{"formula": "AuLaSi3Y", "sg": "Fmmm", "case": "zinc atom occupying a gold lattice site (ZnAu), 1-in-4 replacement", "xc": "PBEsol", "density of states within about 0.4 eV of the Fermi level [states/eV per atom]": 0.346}
{"formula": "lacunar spinel GaSe8V4", "sg": "F-43m", "xc": "LDA", "density of states within about 0.4 eV of the Fermi level [states/eV per atom]": 0.681, "spin polarisation near the Fermi level [%]": 1.60, "largest spin moment on one atom [μB]": 0.135}
{"formula": "Ni2SbTe3", "sg": "P-3m1", "case": "manganese atom occupying a nickel lattice site (MnNi) (next to 6 Te), 1-in-12 replacement", "xc": "HSE06", "remark": "doubtful: the cells may be in different spin or electronic states, so their differences needn't come from the stated change", "density of states within about 0.4 eV of the Fermi level [states/eV per atom]": 0.361}
{"formula": "Ge2Ru2Yb", "sg": "I4/mmm", "xc": "HSE12s", "density of states within about 0.4 eV of the Fermi level [states/eV per atom]": 0.351}
{"formula": "GeRu3", "sg": "P63/mmc", "xc": "PBEsol", "remark": "doubtful: the average over energy may be far from the value at the Fermi level itself, and can even change the other way", "density of states within about 0.4 eV of the Fermi level [states/eV per atom]": 1.300}
{"formula": "CaGaSn", "sg": "P63/mmc", "xc": "r2SCAN", "density of states within about 0.4 eV of the Fermi level [states/eV per atom]": 0.156}
{"formula": "CoHf2NiSi2", "sg": "R3m", "case": "neutral cobalt vacancy (VCo), 24-atom supercell", "xc": "r2SCAN", "density of states within about 0.4 eV of the Fermi level [states/eV per atom]": 0.622, "spin polarisation near the Fermi level [%]": -27.45, "net spin moment of the cell [μB]": 2.068, "largest spin moment on one atom [μB]": 0.534}
{"formula": "Al7Co", "sg": "P2/m", "case": "copper atom occupying an aluminum lattice site (CuAl) (site 2 of 5), 1-in-28 replacement", "xc": "LDA", "density of states within about 0.4 eV of the Fermi level [states/eV per atom]": 0.460}